Computed values

1. La4 Sn3 (space group I-43d, #220), calcium substituting for lanthanum, 12.5% Ca doping: HISS N(E) within ~0.4 eV of E_F 0.502 states/eV per atom
2. Au2 Bi1 Mg1 (space group P4/mmm, #123): r²SCAN (remark: doubtful) N(E) within ~0.4 eV of E_F 0.340 states/eV per atom
3. Al1 Ca2 Zn7 (space group P-4m2, #115), tantalum substituting for calcium, sublattice concentration 1/8: PBEsol N(E) within ~0.4 eV of E_F 0.424 states/eV per atom
4. SrLaCu2As2 (space group P-3m1), neutral Sr-on-La antisite, 24-atom cell: r2SCAN+SOC N(E) within ~0.4 eV of E_F 0.313 states/eV per atom